Calculated properties

| Formula | Space group | Method | Result |
|---|---|---|---|
| orthorhombic CaS2 | Cmcm | r2SCAN | density 2.349 g/cm³; mean distance to the nearest neighbour 2.385 Å; lattice constant a 5.242 Å; lattice constant b 10.37 Å; lattice constant c 5.419 Å; mean distance from the S site to its first shell of neighbours 2.125 Å |
| tetragonal Lu3ScZn2In2 | I4mm | r2SCAN | density 8.769 g/cm³; mean distance to the nearest neighbour 3.005 Å; lattice constant a 4.960 Å; lattice constant c 14.32 Å; mean distance from Sc to its 13 nearest neighbours 3.199 Å; mean distance from Lu to its 13 nearest neighbours 3.222 Å |
| orthorhombic Ta4CuIrAl4 | Amm2 | r2SCAN | density 11.58 g/cm³; mean distance to the nearest neighbour 2.703 Å; lattice constant a 4.021 Å; lattice constant b 4.026 Å; lattice constant c 19.26 Å; mean distance from the Ir site to its 12 nearest neighbours 2.732 Å |
| monoclinic Ge4S7O | Cm | r2SCAN+rVV10 | density 3.860 g/cm³; mean distance to the nearest neighbour 2.280 Å; lattice constant a 24.21 Å; lattice constant b 3.369 Å; lattice constant c 5.761 Å; β of the conventional cell 103.6 ° |
| rhombohedral Y2Cu3Zn | R-3m | r2SCAN | density 6.929 g/cm³; mean distance to the nearest neighbour 2.770 Å; lattice constant a 5.313 Å; lattice constant c 12.76 Å; mean distance from the Cu site to its 12 nearest neighbours 2.867 Å |
| tetragonal Mn3PtAs | P-4m2 | PBEsol | density 8.214 g/cm³; mean distance to the nearest neighbour 2.413 Å; lattice constant a 3.925 Å; lattice constant c 5.705 Å; mean distance from the As site to its 6 nearest neighbours 2.516 Å |
| BiTiO3 | R-3c | r2SCAN | density 8.401 g/cm³; mean distance to the nearest neighbour 2.094 Å; lattice constant a 5.725 Å; lattice constant c 12.74 Å; mean distance from the Ti site to its 6 nearest neighbours 2.021 Å |
| orthorhombic Sc2In3AlN6 | Cmmm | HSE06 | density 6.574 g/cm³; mean distance to the nearest neighbour 2.176 Å; lattice constant a 4.520 Å; lattice constant b 13.50 Å; lattice constant c 4.517 Å; mean distance from the In site to its 6 nearest neighbours 2.291 Å |
| trigonal Ba3Hg2Cd2As4 | P-3m1 | PBEsol | density 7.209 g/cm³; mean distance to the nearest neighbour 2.891 Å; lattice constant a 4.597 Å; lattice constant c 16.84 Å; mean distance from the Hg site to its 3 nearest neighbours 2.704 Å |
| rhombohedral Ca2ScNbO6 | R-3 | HSE06 | density 4.236 g/cm³; mean distance to the nearest neighbour 2.056 Å; lattice constant a 5.591 Å; lattice constant c 13.64 Å; mean distance from the Ca site to its 3 nearest neighbours 2.317 Å |
| tetragonal Cu2ZnPbSe4 | I-42m | r2SCAN | density 6.210 g/cm³; mean distance to the nearest neighbour 2.456 Å; lattice constant a 5.787 Å; lattice constant c 11.43 Å; mean distance from the Pb site to its 4 nearest neighbours 2.731 Å |
| orthorhombic Ba2CoIr3As4 | C222 | r2SCAN | density 9.499 g/cm³; mean distance to the nearest neighbour 2.590 Å; lattice constant a 5.757 Å; lattice constant b 12.77 Å; lattice constant c 5.753 Å; mean distance from Ir to its 4 nearest neighbours 2.449 Å |
| tetragonal Ba4ZnAu | P4/mmm | r2SCAN | density 5.212 g/cm³; mean distance to the nearest neighbour 3.475 Å; lattice constant a 5.678 Å; lattice constant c 8.020 Å; mean distance from Ba to its 4 nearest neighbours 3.476 Å |
| Mg6CuAg | I4/mmm | r2SCAN | density 3.381 g/cm³; mean distance to the nearest neighbour 2.865 Å; lattice constant a 4.654 Å; lattice constant c 14.39 Å; mean distance from the Cu site to its 8 nearest neighbours 2.785 Å |
| tetragonal Cd2Zn3O5 | I-4m2 | r2SCAN | density 6.199 g/cm³; mean distance to the nearest neighbour 2.022 Å; lattice constant a 3.334 Å; lattice constant c 24.15 Å; mean distance from the O site to its 4 nearest neighbours 2.063 Å |
| Nb2Ru | I4/mmm | r2SCAN | density 9.601 g/cm³; mean distance to the nearest neighbour 2.762 Å; lattice constant a 3.201 Å; lattice constant c 9.686 Å; mean distance from the Nb site to its 14 nearest neighbours 2.967 Å |